PbPt2O4 (P-1) by r2SCAN meta-GGA (remark: doubtful) -> density of states N(E) averaged over approximately E_F ± 0.4 eV 0.284 states/eV per atom
ScHfZr3AlN2 (P3m1) by PBE+rVV10L -> density of states N(E) averaged over approximately E_F ± 0.4 eV 0.666 states/eV per atom
rock-salt zirconium nitride (Fm-3m), V_Zr×, periodic cell with 32 atoms by DFT (PBEsol) -> density of states N(E) averaged over approximately E_F ± 0.4 eV 0.319 states/eV per atom
NiCuZn2 (Pmmm), Co substituting for Cu, under -2.4% of biaxial strain in the (010) plane ({001} on the underlying tetragonal axes), 25% Co by WC (remark: doubtful: the average over energy may be far from the value at the Fermi level itself, and can even change the other way) -> density of states N(E) averaged over approximately E_F ± 0.4 eV 0.427 states/eV per atom